[DFT (r2SCAN)] Co2Ni3 intermetallic (R-3m, #166): permittivity at 633 nm (ε1) = -11, permittivity at 633 nm (ε2) = 21
[r²SCAN+rVV10] K3LiPu2S6 (potassium lithium plutonium sulfide) (C2/m, #12): sizes of spin moments (with spin-orbit coupling, Pu) = 3.82 μB, net spin moment (with spin-orbit coupling) = 7.72 μB per formula unit